{"formula": "In2 Ni1 Y1", "sg": "I4mm", "xc": "DFT-PBEsol", "compression modulus [GPa]": 92}
{"formula": "Bi4 O7", "sg": "P-1", "xc": "DFT (r2SCAN)", "modulus of rigidity (G) [GPa]": 41, "Young's modulus of elasticity [GPa]": 105}